First-principles data

Calculations on MgGdGa [P-62m] with SevenNet-0 (machine-learned potential) yield a ΔH_f of -0.50 eV/atom.

With GGA-PBE, we obtain for HoMnGe [Pnma] a ΔH_f of -0.53 eV/atom.